Simulation summary

| Formula | System | Functional | Remark | Kinetic energy of the slab (at 58 fs) [eV] | Kinetic energy of the slab (at 99.3 fs) [eV] | Kinetic energy of the slab (at 140.2 fs) [eV] | Kinetic energy of the slab (at 182 fs) [eV] | Kinetic energy of the slab (at 263.6 fs) [eV] | Kinetic energy of the slab (at 303.8 fs) [eV] |
|---|---|---|---|---|---|---|---|---|---|
| surface obtained by adding 13.5 F atoms per nm² to pristine Si(100) with tilted dimers in p(2×2) order | one impact of a neutral 25 eV Cl atom, θ_i = 0°, aimed at a spot 0.1 Å from the highest-lying Si atom, trajectory line 1.30 Å from F lying 0.8 Å above the top and 1.50 Å from F lying 0.6 Å above the top, T = 0 K, depth counted down from the host's highest atom, negative above it | r2SCAN molecular dynamics | one trajectory, not a mean | 14.40 | 7.92 | 8.20 | 9.30 | 9.37 | 10.06 |